tetradymite-type Sb2SeTe2, Li substituting for Sb, 1 out of 14 by r2SCAN+rVV10 => unit-cell edge length a 4.159 Å, cell parameter along the c axis 30.54 Å, average nearest-neighbor distance at the 6-coordinate dopant site 2.930 Å, relative change in volume per atom -2.189 %
Br6 Ca2 Mn1 (C2/m) by LDA (remark: doubtful) => hole effective mass (harmonic mean over directions) 1.911 mₑ
TiNb (Pm-3m) by OFR2 => DOS within ~0.2 eV of EF 2.057 states/eV per atom, average electron speed at the Fermi level 3.734 10⁵ m/s
B4 Re1 U1 (Cmmm) by r²SCAN => DOS within ~0.4 eV of EF 0.633 states/eV per atom
At4 Mg1 Sn1, neutral vacancy on the At sublattice (next to 1 Mg and 2 Sn) in a sheet, 36-atom supercell by HSE06 => CBM depth below vacuum 3.90 eV
pyrite-type iridium oxide, Pd substituting for Ir, 1 out of 16 by PBEsol => DOS within ~0.4 eV of EF 0.602 states/eV per atom
beta′-Mg9Si5, Sb substituting for Mg (11-fold site), 1 out of 18 by LDA (remark: doubtful: it includes the strain energy of another functional's geometry) => substitution energy 1.23 eV
As2 Te2 Ti1 Zr1 (Imm2), neutral vacancy on the Ti sublattice, 30-atom supercell by HSE06 => DOS within ~0.4 eV of EF 0.314 states/eV per atom
Ge1 Ni1 Ta1 (Pnma), (100)-oriented surface, d_slab = 6.2 Å by r²SCAN => vacuum work function 4.85 eV
In5 P2 Sb3, (010) slab, ≈9-Å-thick layer, indices in the ordered crystal's lattice basis by HSE06 => DOS within ~0.2 eV of EF 0.447 states/eV per atom
Ag2 In1, (001) slab, ~12 Å thick ({0001} of the parent hexagonal lattice), outermost In replaced by Ga by BEEF-vdW => DOS within ~0.2 eV of EF 0.262 states/eV per atom
MgMoN2 (P63/mmc), Sb substituting for Mg, 1 in 8 by MACE-MPA-0 (machine-learned potential) => substitution energy 5.23 eV